- CdTe (cadmium telluride), sodium–vacancy complex (NaCd–VTe), charge +1, atom: Cd with 3 Te at 2.76 Å, 3.6 Å from the defect: r2SCAN ΔSCF (remark: such values missed their lab check, which had only other elements) ΔBE(Cd 3d) vs. defect-free bulk 0.77 eV, Cd 3d BE shift due to initial-state effects, relative to the perfect lattice 0.70 eV, core-hole screening component of the cadmium 3d XPS chemical shift vs. the defect-free crystal 0.07 eV